- TiN(100) (clean surface), reaction MoO2Cl2 → MoO2Cl* + Cl* at a full inhibitor layer of pivalic acid (bound by tBuCOOH → C5H9O2* + ½ H2; 3.9 per nm²), cell footprint 1.78 nm², gas pressure set to 10 Pa: transition-state theory on r2SCAN+rVV10 (remark: not checked against measurements; its electronic state is in doubt; the adsorbed precursor is ionized, so this holds only at about one per cell; the reference layer relaxed to a lower form; with estimated vibrations) Arrhenius activation energy of the reaction from the adsorbed state (400 °C) 1.77 eV, log10 of the prefactor of the reaction from the adsorbed state in s⁻¹ (400 °C) 10.5, log10 of the rate constant of the reaction from the adsorbed state in s⁻¹ (400 °C) -2.7, log10 of the forward rate per site in s⁻¹, ignoring the reverse reaction (400 °C) -11.1
- amorphous TiO2 surface with an OH density of 4.1 nm⁻², reaction O-H* + Hf(NO3)4 → O-Hf(NO3)3* + HNO3, cell footprint 1.46 nm², gas pressure set to 10 Pa: transition-state theory on r2SCAN+rVV10 (remark: this method missed its lab check on sticking probabilities; one patch of a glass that a learned potential made) Arrhenius activation energy of the reaction from the adsorbed state (250 °C) 0.79 eV, log10 of the prefactor of the reaction from the adsorbed state in s⁻¹ (250 °C) 13.5, log10 of the rate constant of the reaction from the adsorbed state in s⁻¹ (250 °C) 5.9, log10 of the reverse rate constant in s⁻¹ (250 °C) 11.6, log10 of the reaction probability per collision (250 °C) -0.3